Calculated properties

## BaCsP [F$\bar{4}$3m]
SCAN results
calculated smallest direct gap: 1.203 eV

## LiNO₃ (lithium nitrate) [R3̄c, no. 167], +1.5% [11̄00] uniaxial strain
HSE06@PBE results
calculated smallest direct gap: 5.574 eV

## Se$_{3}$S$_{2}$ [Cc]
HSE06+D3(BJ) results
calculated smallest direct gap: 2.462 eV
hole mass (harmonic mean over directions): 1.416 m_e

## Sr$_{2}$B$_{2}$SiO$_{7}$ [P$\bar{4}$2$_{1}$m]
PBEsol results
calculated smallest direct gap: 5.275 eV

## hafnium orthosilicate (HfSiO$_{4}$) [F$\bar{4}$3m], +1.2% uniaxial strain along [110]
GW (G0W0 from PBE) results
calculated smallest direct gap: 7.040 eV

## CdAgCsTe$_{2}$ [I$\bar{4}$m2]
HSE06 results
calculated smallest direct gap: 1.789 eV
median energy of the optical transitions: 5.264 eV

## wurtzite-derived beryllium silicon nitride
rSCAN results
calculated smallest direct gap: 5.982 eV

## KCl3 [R-3m]
r²SCAN results
calculated smallest direct gap: 3.108 eV